DFT results

* hexagonal niobium arsenide (NbAs) (P6̄m2): PBEsol density 8.111 g/cm³, mean distance to the nearest neighbour 2.611 Å, lattice constant a 3.384 Å, lattice constant c 3.464 Å, mean distance from the As site to its 6 nearest neighbours 2.611 Å [experiment: NbAs (tetragonal, I41md): density = 7.93 g/cm³]
* cubic indium suboxide (In₂O) (Pn3̄m): PBEsol density 6.418 g/cm³, mean distance to the nearest neighbour 2.177 Å, lattice constant a 5.028 Å, mean distance from the In site to its 2 nearest neighbours 2.177 Å [experiment: In2O (phase not stated): density = 6.99 g/cm³]